{"formula": "BP", "sg": "F4̄3m, no. 216", "case": "(100) cleavage, complementary P- and B-terminated surfaces, initial interplanar distance 1.13 Å at the cleavage plane", "xc": "r²SCAN", "remark": "on a k-mesh that may miss the band edges", "theoretical E_g (rigid opening δ = 1.4 Å) [eV]": 0.00, "theoretical E_g (rigid opening δ = 1.9 Å) [eV]": 0.00, "theoretical E_g (rigid opening δ = 2.6 Å) [eV]": 0.00, "theoretical E_g (rigid opening δ = 3.6 Å) [eV]": 0.00}
{"formula": "a-Ga-Zn-O (cation ratio Ga:Zn = 1:1)", "case": "O atom (neighbours Ga at 1.84 Å (which has 4 O), Ga at 1.90 Å (4 O), Ga at 1.91 Å (4 O); 2.87 Å from the defect) at an O vacancy holding one H (charge +1; as H on metal; the missing O was bonded to 1 Ga and 2 Zn; nearest metals Zn at 1.6 Å, Zn at 1.9 Å, Ga at 2.8 Å, Ga at 3.2 Å and Ga at 3.4 Å)", "xc": "r²SCAN", "remark": "such values missed their lab check; a learned potential made the glass; includes a lasting rearrangement of the glass", "electric quadrupole coupling constant C_Q of the O-17 nucleus [MHz]": 5.84, "electric-field-gradient (EFG) asymmetry η": 0.50}